HSE06 hybrid DFT run on monoclinic HfO2, yttrium–sulfur complex (Y(Hf)–S(O)), charge 0, spin 1/2, on the O site with 3 Hf at a mean 2.08 Å, about C1 symmetry, nucleus: Hf with 6 O at 2.05 to 2.24 Å and 1 S at 2.44 Å, 2.44 Å from the atom with the most spin (remark: this charge is never the stable one) finished: net spin on the atom (in its Voronoi cell) = 0.011 electrons, net p spin on the atom (in its PAW sphere) = 0.001 electrons, net d spin on the atom (in its PAW sphere) = 0.006 electrons
HSE06 hybrid DFT run on zinc-blende GaP (No. 216), hafnium atom occupying a gallium lattice site, charge 0, spin 1/2, about D2 symmetry, nucleus: P with 4 Ga at 2.35 to 2.36 Å, 5.99 Å from the atom with the most spin, mean of 4 alike finished: net spin on the atom (in its Voronoi cell) = 0.006 electrons, net p spin on the atom (in its PAW sphere) = 0.002 electrons
DD-PBE0 on HSE06 geometries run on diamond-cubic Ge (Fd-3m), interstitial Ti, at the measured lattice, charge +1, spin 3/2, about Td symmetry, nucleus: Ge with 4 Ge at 2.44 to 2.45 Å, 4.71 Å from the atom with the most spin, mean of 12 alike finished: net spin on the atom (in its Voronoi cell) = 0.006 electrons
HSE06 hybrid DFT run on 4H-SiC, magnesium–boron complex (Mg(Si)–B(Si)), 4H polytype, charge 0, spin 3/2, on the quasi-cubic site of Si and the quasi-cubic site of Si, about C1 symmetry, nucleus: Mg with 4 C at 2.12 to 2.16 Å, part of the defect, 2.12 Å from the atom with the most spin (remark: the ground state is unsure) finished: net spin on the atom (in its Voronoi cell) = 0.158 electrons, net s spin on the atom (in its PAW sphere) = -0.009 electrons, net p spin on the atom (in its PAW sphere) = 0.056 electrons, net d spin on the atom (in its PAW sphere) = 0.020 electrons
DD-PBE0 on HSE06 geometries run on ordered Hf0.5Zr0.5O2 (No. 7), tungsten–aluminum complex (W(Hf)–Al(Zr)), polar orthorhombic phase, Hf and Zr in alternate (001) planes, charge -3, spin 1, about C1 symmetry, nucleus: Zr with 7 O at 2.06 to 2.45 Å and 1 W at 2.77 Å, 2.77 Å from the atom with the most spin finished: net spin on the atom (in its Voronoi cell) = -0.080 electrons
DD-PBE0 on HSE06 geometries run on HfSiO4 (I41/amd), N on O's site next to Y on Hf's site, charge 0, spin 1, about Cs symmetry, nucleus: Y with 7 O at 2.19 to 2.38 Å and 1 N at 2.68 Å, part of the defect, 2.68 Å from the atom with the most spin finished: net spin on the atom (in its Voronoi cell) = 0.013 electrons
r2SCAN on HSE06 geometries run on Si-I, silicon–bismuth complex (Si(i)–Bi(Si)), charge 0, spin 1/2, about Cs symmetry, nucleus: Si with 3 Si at 2.29 to 2.34 Å and 1 Bi at 2.53 Å, part of the defect, 2.53 Å from the atom with the most spin finished: net spin on the atom (in its Voronoi cell) = 0.004 electrons
r2SCAN on HSE06 geometries run on zinc-blende Si0.5Ge0.5 (No. 216), cobalt atom occupying a silicon lattice site, an ordered alloy, charge -2, spin 3/2, about Td symmetry, nucleus: Si with 4 Ge at 2.39 to 2.40 Å, 7.86 Å from the atom with the most spin, mean of 12 alike finished: net spin on the atom (in its Voronoi cell) = 0.007 electrons
DD-PBE0 on HSE06 geometries run on rutile SnO2 (P42/mnm), Zn on Sn's site next to interstitial H, charge 0, spin 1/2, about C1 symmetry, nucleus: Sn with 6 O at 2.01 to 2.07 Å, 4.72 Å from the atom with the most spin finished: net spin on the atom (in its Voronoi cell) = 0.000 electrons
DD-PBE0 on HSE06 geometries run on monoclinic ZrO2 (No. 14), chlorine–carbon complex (Cl(O)–C(O)), charge -2, spin 1/2, on the O site with 4 Zr at a mean 2.21 Å and the O site with 3 Zr at a mean 2.09 Å, about C1 symmetry, nucleus: Zr with 7 O at 2.06 to 2.28 Å, 3.11 Å from the atom with the most spin finished: net spin on the atom (in its Voronoi cell) = 0.182 electrons